Calculated properties

PBEsol ΔSCF on HSE06 geometries run on amorphous Al2O3 on amorphous InGaZnO4, O atom (bonded to 1 Al at 1.77 Å and 2 In at 2.02 to 2.15 Å; 3.1 Å from the defect's centre; 2.0 Å into the amorphous InGaZnO4 from the interface) at an O vacancy with added S (charge 0; 1.6 Å into the amorphous InGaZnO4 from the interface) in a stack (remark: atoms' shifts narrowly missed their lab check; one small model of the interface) finished: core-level O 1s binding-energy shift (relative to the same atom without the defect) = 0.28 eV, initial-state part of the O 1s shift (relative to the same atom without the defect) = 0.24 eV, final-state (screening) part of the O 1s shift (relative to the same atom without the defect) = 0.04 eV
PBEsol ΔSCF on HSE06 geometries run on amorphous SiO2 on an amorphous InGaZnO4 substrate, O atom (bonded to 1 Ga at 1.97 Å and 2 In at 2.10 to 2.11 Å; 2.4 Å from the defect's centre; 1.4 Å into the amorphous InGaZnO4 from the interface) at an O vacancy (charge +2; 2.2 Å into the amorphous InGaZnO4 from the interface) in a stack (remark: atoms' shifts narrowly missed their lab check; one small model of the interface; includes a wider rearrangement of the stack; an unsure alignment; the defect has rebonded away from its first site) finished: core-level O 1s binding-energy shift (relative to the same atom without the defect) = 0.43 eV, initial-state part of the O 1s shift (relative to the same atom without the defect) = 0.63 eV, final-state (screening) part of the O 1s shift (relative to the same atom without the defect) = -0.20 eV
r²SCAN ΔSCF run on monoclinic ZrO2 (space group P21/c), Ca on Zr's site next to Nb on Zr's site, charge -1, atom: O with 1 Nb at 1.85 Å, 1 Zr at 2.19 Å and 1 Ca at 2.28 Å, 1.9 Å from the defect (remark: such values missed their lab check) finished: core-level O 1s binding-energy shift (relative to the same site in the perfect crystal) = -0.07 eV, core-level O 1s binding-energy shift (relative to the mean over O's sites in the perfect crystal) = -0.29 eV, initial-state part of the O 1s shift (relative to the same site in the perfect crystal) = 0.11 eV, final-state (screening) part of the O 1s shift (relative to the same site in the perfect crystal) = -0.18 eV
r²SCAN ΔSCF on r²SCAN+rVV10 geometries run on La2O3(0001) (hexagonal phase, clean surface), O atom (in CHO2; bonded to C, and to La of the surface; accepting an H bond from O) of reacted HCOOH (split into CHO2 (on La) and H (on O)), coverage 0.83 per nm² (remark: its lab check passed, but had no case like this; the substrate's O line converged slowly; other products may be lower; a little less sure, as it converged slowly) finished: core-level O 1s binding-energy shift (relative to the substrate's own line) = 3.26 eV, final-state (screening) part of the O 1s shift (relative to the substrate's own line) = 1.64 eV
r²SCAN ΔSCF run on a-In-Zn-O (cation ratio In:Zn = 1:5), O atom (neighbours Zn at 1.96 Å (which has 5 O), Zn at 2.00 Å (4 O), In at 2.10 Å (5 O), In at 2.35 Å (6 O)), defect-free, quenched sample 6 (remark: not checked against measurements; a learned potential made the glass) finished: core-level O 1s binding-energy shift (relative to its element's mean in the defect-free film) = -0.25 eV
HSE06 ΔSCF run on Al2O3 film on the Ge(001) substrate, O atom (bonded to 2 Al at 1.80 to 1.96 Å and 1 Ge at 1.89 Å; 2.1 Å from the defect's centre; 1.8 Å into the amorphous Al2O3 from the interface) at a Ge dangling bond (backed by three Ge) with added F (charge 0; 0.4 Å into the amorphous Al2O3 from the interface) in a stack (remark: atoms' shifts narrowly missed their lab check; one small model of the interface; the defect has rebonded away from its first site) finished: core-level O 1s binding-energy shift (relative to the same atom without the defect) = 0.15 eV
PBEsol ΔSCF on r²SCAN+rVV10 geometries run on bare Si0.5Ge0.5(100), with buckled dimers (p(2×2)), O atom (bonded to Mo) of intact adsorbed MoO2Cl2, coverage 0.82 per nm² (remark: not checked against measurements; one random arrangement of the alloy; at best metastable, as a reacted form is lower; less sure, as electrons probably drifted into a level that the hole pulls down) finished: core-level O 1s binding-energy shift (relative to O bonded to Mo in gaseous MoO2Cl2) = -2.47 eV
r²SCAN ΔSCF on HSE06 geometries run on GeO2 film on the Ge(111) substrate, O atom (bonded to 2 Ge at 1.73 to 1.79 Å with an angle of 136°; 3.6 Å from the defect's centre; 0.5 Å into the amorphous GeO2 from the interface) at a Ge dangling bond (backed by three Ge) (charge 0; spin moment 1 μB; 1.0 Å into the Ge from the interface) in a stack (remark: atoms' shifts narrowly missed their lab check; one small model of the interface; the mean of any spin-split line) finished: core-level O 1s binding-energy shift (relative to the same atom without the defect) = -0.01 eV